| formula | method | remark | result |
|---|---|---|---|
| orthorhombic AlInN$_{2}$(100) [wurtzite (11-20)]/trigonal CaZn$_{2}$As$_{2}$(10$\bar{1}$1) | r2SCAN+rVV10 with HSE06 band edges | - | VBO (AlInN$_{2}$ relative to CaZn$_{2}$As$_{2}$) -1.96 eV; CBO (AlInN$_{2}$ relative to CaZn$_{2}$As$_{2}$) -0.659 eV |
| rhombohedral yttrium oxyfluoride (0001)/rhombohedral strontium nitride bromide (0001) | r2SCAN+rVV10 with HSE06 band edges | - | VBO (YOF relative to Sr$_{2}$NBr) -1.45 eV; CBO (YOF relative to Sr$_{2}$NBr) 2.34 eV |
| tetragonal germanium dioxide (110)/cubic zinc selenide (110) | r2SCAN+rVV10 with HSE06 band edges | - | VBO (GeO$_{2}$ relative to ZnSe) -3.65 eV; CBO (GeO$_{2}$ relative to ZnSe) -2.24 eV |
| F-43m TmNiSb(110) on I-42d CuGaSe2(110) | r2SCAN+rVV10 with HSE06 band edges | 4f levels left out | VBO (TmNiSb relative to CuGaSe$_{2}$) 0.555 eV; CBO (TmNiSb relative to CuGaSe$_{2}$) -0.426 eV |
| rhombohedral aluminum carbide (0001)/hexagonal tungsten diselenide (0001) | r2SCAN+rVV10 with HSE06 band edges | - | VBO (Al$_{4}$C$_{3}$ relative to WSe$_{2}$) 0.651 eV; CBO (Al$_{4}$C$_{3}$ relative to WSe$_{2}$) 1.38 eV |
| rhombohedral silver indium oxide (01$\bar{1}$2)/monoclinic tantalum oxynitride (11$\bar{1}$) | r2SCAN+rVV10 with HSE06 band edges | - | VBO (AgInO$_{2}$ relative to TaON) -0.0826 eV; CBO (AgInO$_{2}$ relative to TaON) -1.54 eV |
| rhombohedral NaScO$_{2}$(0001)/cubic gallium arsenide (110) | r2SCAN+rVV10 with HSE06 band edges | - | VBO (NaScO$_{2}$ relative to GaAs) 0.352 eV; CBO (NaScO$_{2}$ relative to GaAs) 4.83 eV |
| tetragonal magnesium fluoride (100)/rhombohedral barium hexafluorogermanate (11$\bar{2}$0) | r2SCAN+rVV10 with HSE06 band edges | - | VBO (MgF$_{2}$ relative to BaGeF$_{6}$) 0.254 eV; CBO (MgF$_{2}$ relative to BaGeF$_{6}$) 1.33 eV |